Formula, Space group, Case, Method, Remark, Result
(0001)-oriented hcp Sn surface, -, 10.6 Å thick layer, HSE, -, "near-Fermi-level density of states (DOS, window half-width ≈ 0.2 eV) 0.580 states/eV per atom"
Cd3InGaO6, R3m, "N substituting for O (site 5 of 6), 16.7% N", r²SCAN, -, net magnetic moment of the simulation cell (spin only) 1 μB; maximum atom-resolved spin moment 0.826 μB
Cu3Zn, P63/mmc, -, BEEF-vdW, -, "near-Fermi-level density of states (DOS, window half-width ≈ 0.2 eV) 0.257 states/eV per atom"
IrNi3B2, -, "(100) film, about 11 Å thick ({111} on the underlying cubic axes), with Pd for the outermost Ir", GGA-PBEsol, -, "near-Fermi-level density of states (DOS, window half-width ≈ 0.2 eV) 0.417 states/eV per atom"
Ba6Cu3Al2Ga19, P2, far pair, GGA-PBEsol, doubtful, "near-Fermi-level density of states (DOS, window half-width ≈ 0.4 eV) 0.351 states/eV per atom"
In5Ga3TeSe7, P3m1, "Hg substituting for In (site 5 of 5), 1 in 15", r2SCAN+D3(BJ), -, substitutional energy 1.51 eV
HfTi4NbN6, P4mm, "neutral Nb antisite on the Ti site (site 1 of 4), 48-atom supercell, referenced to the pure elements", HSE, doubtful: it includes the strain energy of another functional's geometry, ΔEf 1.26 eV
(001)-oriented Ti2GeO6 surface, P4_2/mnm, 17.6 Å thick layer, r²SCAN, -, surface energy γ 2.04 J m-2